formula  functional  remark  result
Si2Te5S3 glass  r2SCAN+rVV10  a learned potential made the glass  harmonic lattice specific heat CV at 500 K 0.302 kJ/(kg K); harmonic lattice specific heat CV at 600 K 0.306 kJ/(kg K)
Ge-Te-As glass (32 at.% Te and 29 at.% As, balance Ge)  r2SCAN+rVV10  a learned potential made the glass  harmonic lattice specific heat CV at 100 K 0.198 kJ/(kg K); harmonic lattice specific heat CV at 150 K 0.233 kJ/(kg K); harmonic lattice specific heat CV at 200 K 0.250 kJ/(kg K); harmonic lattice specific heat CV at 250 K 0.258 kJ/(kg K); harmonic lattice specific heat CV at room temperature 0.263 kJ/(kg K); harmonic lattice specific heat CV at 400 K 0.268 kJ/(kg K)
SiMgON glass (34.2 at.% Si, 9.6 at.% Mg, 12.4 at.% O and 43.8 at.% N)  r2SCAN+rVV10  a learned potential made the glass  harmonic lattice specific heat CV at 500 K 0.981 kJ/(kg K); harmonic lattice specific heat CV at 600 K 1.05 kJ/(kg K)
amorphous Zr55Si36Ta9 oxide  r2SCAN+rVV10  a learned potential made the glass  harmonic lattice specific heat CV at 100 K 0.187 kJ/(kg K); harmonic lattice specific heat CV at 150 K 0.289 kJ/(kg K); harmonic lattice specific heat CV at 200 K 0.370 kJ/(kg K); harmonic lattice specific heat CV at 250 K 0.434 kJ/(kg K); harmonic lattice specific heat CV at room temperature 0.483 kJ/(kg K); harmonic lattice specific heat CV at 400 K 0.550 kJ/(kg K)